Computed values

monoclinic zirconium oxide, Nᵢ, charge +2, spin 1/2, about C1 symmetry, nucleus: Zr with 7 O at 2.04 to 2.46 Å, 3.3 Å from the atom with the most spin | DFT-HSE06 (remark: the isotropic part is numerically unsure by about 3 MHz; the isotropic part lacks core polarization) | a_iso(⁹¹Zr): -7.00 MHz
ordered Hf₀.₅Zr₀.₅O₂ (space group Pc, no. 7), nearest-neighbor Hᵢ–F_O pair, polar orthorhombic phase, Hf and Zr in alternate (001) planes, charge +1, spin 1/2, on the O site with 1 Hf and 2 Zr at a mean 2.11 Å, about C1 symmetry, nucleus: Zr with 7 O at 2.07 to 2.21 Å, 3.34 Å from the atom with the most spin | r²SCAN on HSE06 geometries (remark: hardly checked against measurements for such a metal; this charge is never the stable one; much of the isotropic part may be the PAW potential's error; the isotropic part is numerically unsure by about 3 MHz; the orbital term is left out, and may be large; the isotropic part lacks core polarization; in a test radical the isotropic part was over 25% off the all-electron value) | a_iso(⁹¹Zr): 17.9 MHz